First-principles data

We ran r²SCAN on MnFePt2Ni4 in No. 25 and found that its magnetic moment is 1.32 μB/atom.
We ran rVV10 on C2H6Hg in P21/c and found that its computed band gap is 3.88 eV.
When Mg4PdZn2 in No. 166 is calculated with r²SCAN, the density of states within about 0.2 eV of the Fermi level is 0.291 states/eV per atom, the shear modulus (Hill average) is 24.76 GPa, the Young's modulus (Hill average) is 64.89 GPa, the elastic constant C11 is 107.9 GPa, the elastic constant C12 is 49.49 GPa and the elastic constant C13 is 22.70 GPa.
We ran MEAM (force field) on Cr3Co in Pm-3n (-1.6% uniaxial strain along [001]) and found that its energy relative to the unstrained cell is 3.841 meV/atom and its uniaxial stress, positive in tension is -6.432 GPa.
We ran BLYP on Sr2RuAlO6 in No. 225 (remark: not the ground state) and found that its density of states within about 0.2 eV of the Fermi level is 0.325 states/eV per atom, its spin polarisation near the Fermi level is 11.80 % and its largest spin moment on one atom is 1.409 μB.
We ran HSE on Sc4ZrZn5 in P4/mmm and found that its density of states within about 0.2 eV of the Fermi level is 0.537 states/eV per atom, its shear modulus (Hill average) is 52.45 GPa, its Young's modulus (Hill average) is 130.2 GPa, its elastic constant C11 is 120.2 GPa, its elastic constant C12 is 69.33 GPa and its elastic constant C13 is 62.94 GPa.
When MnPdNiGa in No. 119 is calculated with GGA-PBEsol, the lattice constant a is 3.815 Å, the lattice constant c is 7.085 Å, the density is 9.333 g/cm³, the mean distance to the nearest neighbour is 2.603 Å, the shortest distance from Ga to its first shell of neighbours is 2.603 Å and the longest distance from Ga to its first shell of neighbours is 2.698 Å.
We ran r²SCAN on BaSrGa4 in No. 10 and found that its mean distance from the Ga site to its 3 nearest neighbours is 2.519 Å.
We ran HSE06@PBE on Ag6AsPS6 in No. 146 and found that its computed smallest direct gap is 2.473 eV.
We ran r²SCAN on Ni2CuSn in No. 225 (-3% biaxial strain in the (111) plane, other dimensions held) and found that its mean distance to the nearest neighbour is 2.490 Å, its shortest distance from Sn to its first shell of neighbours is 2.500 Å and its longest distance from Sn to its first shell of neighbours is 2.542 Å.
When Pb3SnS4 in No. 65 is calculated with SCAN (remark: doubtful: the gap is so narrow that the bands may be crossed or inverted), the computed band gap is 0.14 eV.
We ran GGA-PBEsol on Hf6Al2PN in C2/m (on the lattice of Ti6Al2PN) and found that its density of states within about 0.2 eV of the Fermi level is 0.488 states/eV per atom.
We ran GGA-PBEsol on Na2ZnSiSe4 in No. 82 and found that its formation energy is -0.78 eV/atom.
When Ti2C in No. 164 is calculated with GGA-PBEsol, the density of states within about 0.2 eV of the Fermi level is 0.759 states/eV per atom, the mean Fermi velocity is 2.461 10⁵ m/s, the shear modulus (Hill average) is 65.14 GPa, the Young's modulus (Hill average) is 169.3 GPa, the elastic constant C11 is 352.3 GPa and the elastic constant C12 is 60.70 GPa.
We ran rSCAN on BaLuCuFeO5 in P4mm (remark: not the ground state) and found that its density of states within about 0.2 eV of the Fermi level is 0.112 states/eV per atom, its spin polarisation near the Fermi level is 32.52 % and its largest spin moment on one atom is 3.985 μB.
We ran SevenNet-0 (machine-learned potential) on SrGeBr6 in No. 225 and found that its shear modulus (Hill average) is 7.80 GPa, its Young's modulus (Hill average) is 19.90 GPa, its elastic constant C11 is 39.97 GPa, its elastic constant C12 is 2.20 GPa, its elastic constant C44 is 3.89 GPa and its Poisson's ratio (Hill average) is 0.276.
We ran HSE06@PBE on Ge2N2O in No. 44 and found that its computed band gap is 4.12 eV.
When MnFeGe in No. 59 (at 8 GPa) is calculated with PBEsol+DMFT, the largest lasting moment of a d shell in the paramagnet is 2.758 μB and the largest instantaneous moment of a d shell is 3.113 μB.
We ran GGA-PBEsol on MgZn2O3 in P-3m1 (+0.8% biaxial strain in the (0001) plane) and found that its volume is 9.7 Å³/atom.
When Na4SrTe2F2 in No. 123 (at 4 GPa) is calculated with SevenNet-0+D3(BJ) (machine-learned potential), the volume is 23.8 Å³/atom.
We ran HSE on Rb3FeO4 in No. 139 (on the lattice of K3FeO4) (remark: doubtful: two programs disagree under PBEsol) and found that its largest spin moment on one atom is 3.150 μB.
We ran SevenNet-l3i5 (machine-learned potential) on LaAuCu2 in No. 38 and found that its lowest optical phonon at the zone centre (negative if imaginary) is 45.20 cm⁻¹.
When FeRu2 in No. 11 is calculated with BEEF-vdW, the computed band gap is 0.00 eV.
When Ag2PbS3 in No. 9 is calculated with PET-OMat-S (machine-learned potential), the lowest optical phonon at the zone centre (negative if imaginary) is 24.29 cm⁻¹.